optB86b-vdW run on trigonal AuGeP [P3m1] finished: DOS near E_F (about ±0.2 eV) = 0.410 states/eV per atom, average Fermi velocity = 9.740 10⁵ m/s